Calculated properties

Task: estimate the Boltzmann equation in r2SCAN+rVV10 result for Al2 N4 O1 Si1 W1 in P3m1 (temperature: 300).
Answer: mean width of the phonons, as a share of their frequency, in r2SCAN with dispersion forces at 300 K 0.2 % and share of the lattice thermal conductivity that is tunnelling between modes at 300 K by the Boltzmann equation in r2SCAN 0.05 %

Q: What does Boltzmann equation in r2SCAN+rVV10 give for Cd2Sn2Sb3P in C2?
A: The mean width of the phonons, as a share of their frequency, in r2SCAN with dispersion forces at 300 K is 1.6 %.